Computed values

Crystal & Space group & System & Method & Formation enthalpy [eV/atom] \\
\hline
Zr$_{48}$Be & P$\bar{3}$1m, trigonal & non-spin-polarized & r²SCAN & 0.04 \\